Simulation summary

TlCoMnCl6 (space group P1)
functional: HSE06
calculated bandgap: 1.08 eV

ErNi4B (space group P6/mmm)
functional: r2SCAN
remark: 4f levels left out
calculated bandgap: 0.00 eV

CuAs2O6 (space group C2/m, #12)
functional: r²SCAN+U
calculated bandgap: 2.02 eV

Sr2PdZnAl6 (space group R-3, #148)
functional: r2SCAN
calculated bandgap: 0.00 eV

ScNi5 (space group F-43m, #216)
functional: r2SCAN
calculated bandgap: 0.00 eV

NaBaCe2(CO3)4F (space group P63/mmc)
functional: HSE06
calculated bandgap: 4.54 eV

ordered Mg0.75Hg0.25Br2 (space group R-3m, #166)
functional: r²SCAN+rVV10
calculated bandgap: 2.14 eV

Ba3Mg2Bi2Sb2 (space group C2/m, #12)
functional: HSE06
calculated bandgap: 0.00 eV